First-principles data

crystal & system & functional & result \\
\hline
Gd-doped m-Hf$_{0.5}$Zr$_{0.5}$O$_2$ (P21/c), 6.25 cat% Gd, with 1.56% compensating O vacancies & polar-phase (001) in-plane lattice, ε$_∥$ = 0%, this phase in its lowest-energy epitaxial orientation, single quasirandom Hf$_{15}$Zr$_{15}$Gd$_2$O$_{63}$ supercell & r2SCAN+rVV10 & effective coordination number of Gd 6.8; mean bond length of Gd 2.291 Å; effective coordination number of Hf 6.6; mean bond length of Hf 2.122 Å; effective coordination number of Zr 6.6; mean bond length of Zr 2.136 Å \\
polar orthorhombic (Pca21) ZrO2 with Gd on 6.25% of the cation sites and compensating vacancies on 1.56% of the O sites & (001) film at +1% biaxial strain, one quasi-random Zr30Gd2O63 cell & r2SCAN+rVV10 & effective coordination number of Gd 6.9; mean bond length of Gd 2.333 Å; effective coordination number of Zr 6.6; mean bond length of Zr 2.149 Å; effective coordination number of O 3.3; mean bond length of O 2.155 Å \\
polar o-HfO$_2$ with 6.25% of the cations replaced by Gd and 1.56% of the O sites left vacant as compensation & (111) film, ε$_{xx}$ = ε$_{yy}$ = -3%, single SQS cell (Hf$_{30}$Gd$_2$O$_{63}$) & r2SCAN+rVV10 & effective coordination number of Gd 6.4; mean bond length of Gd 2.268 Å; effective coordination number of Hf 6.6; mean bond length of Hf 2.107 Å; effective coordination number of O 3.4; mean bond length of O 2.112 Å \\